First-principles data

Compound; Space group; System; Method; Remark; Highest optical phonon frequency at Γ [cm⁻¹]
RbLaSnBr6; P312; +2% biaxial strain in the (11-20) plane, other dimensions held; DFT-PBEsol; without LO-TO splitting; 162